DFT results

| Formula | Space group | Method | Remark | Alloy formation enthalpy from the I4/m parent compounds Ba2YTaO6 and Sr2YTaO6 [meV atom⁻¹] |
|---|---|---|---|---|
| tetragonal BaSrYTaO6 | I-4, no. 82 | LDA | doubtful: it includes the strain energy of another functional's geometry | 5.687 |